Computed values

DFT-r2SCAN predicts that Li on InGaP2(110) has an interfacial energy per unit area (γ_int) of -2.95 J m⁻².
r2SCAN with hybrid band edges gives amorphous Hf0.2Si0.8O2 on top of 4H-SiC (remark: a learned potential made the glass; this method failed a lab check: barrier for electrons) a conduction band offset (CBO, Hf0.2Si0.8O2 relative to 4H-SiC) of 2.40 eV.
r2SCAN+rVV10 gives tetragonal CuInS2(110) on top of β-Li3Sb(110) a work of separation of 0.876 J m⁻², a closest atomic contact across the interface of 2.49 Å and an interfacial dipole energy of 0.350 eV.
r2SCAN+rVV10 predicts that rhombohedral MgAl2Se4(0001) on top of cubic CdTe(110) has a work of separation of 0.150 J m⁻², a closest atomic contact across the interface of 3.68 Å and an interfacial dipole energy of -0.100 eV.
r2SCAN+rVV10 with HSE06 band edges predicts that the cubic ZrO2(111)/rhombohedral SnSb2Te4(0001) interface has a valence band offset (ZrO2 relative to SnSb2Te4) of -2.60 eV and a conduction band offset (ZrO2 relative to SnSb2Te4) of 2.18 eV.
r2SCAN+rVV10 with HSE06 band edges predicts that Pnma GeS(100) on P63/m Sr3GaN3(10-11) has a valence band offset (GeS relative to Sr3GaN3) of 0.429 eV and a conduction band offset (GeS relative to Sr3GaN3) of 0.696 eV.
r2SCAN+rVV10 gives orthorhombic PtSi(100) on top of orthorhombic MoO3(100) (remark: this method failed a lab check: work of separation) a work of separation of 1.24 J m⁻².
r2SCAN+rVV10 predicts that P63/mmc Hf(10-10) on P-3m1 HfTe2(0001) has a work of separation of 1.57 J m⁻², a closest atomic contact across the interface of 2.78 Å and a contact potential V_c of -0.968 eV.
r2SCAN+rVV10 gives cubic HfO2(110) on top of tetragonal BaTiO3(110) a work of separation of 1.89 J m⁻², a closest atomic contact across the interface of 1.87 Å and an interfacial dipole energy of 0.458 eV.
DFT-r2SCAN predicts that cubic perovskite PaBaO3 has a shear modulus of 56 GPa and a tensile modulus of 145 GPa.
r2SCAN+rVV10 predicts that orthorhombic AuSn4(010) on top of P-AuBr(001) has a closest atomic contact across the interface of 3.32 Å and an interfacial dipole energy of -0.0384 eV.
r2SCAN+rVV10 gives a bilayer with InOBr on top of SiH an E_b of 6.91 meV/Å², a separation between the two sheets of 2.77 Å and an interface dipole potential step of -0.0114 eV.
r2SCAN+rVV10 predicts that R-3m RbLuS2(0001) on F-43m GaP(111)A, fit 2 has a work of separation of 0.328 J m⁻², a closest atomic contact across the interface of 3.58 Å and an interfacial dipole energy of -1.98 eV.
r2SCAN+rVV10 with HSE06 band edges gives the Ta2O5(111) (B-type pentoxide structure)–In(101) interface an n-type Schottky barrier height of 0.741 eV.
r2SCAN+rVV10 with HSE06 band edges predicts that Pnma TiSi(001) on P63/mmc LiO(10-10) (remark: this method failed a lab check: a barrier's change between two metals on one substrate) has an n-type Schottky barrier height of 2.44 eV and a p-type Schottky barrier height of 1.93 eV.
r2SCAN+rVV10 gives A15 Nb3Te(100) on top of orthorhombic GeSe(001) (remark: this method failed a lab check: work of separation) a work of separation of 2.58 J m⁻².